Simulation summary

## Mg3Zn (Cmcm, #63)
r2SCAN results
reflectance at 450 nm: 87 %
reflectance at 550 nm: 87 %
reflectance at 633 nm: 86 %
reflectance at 650 nm: 85 %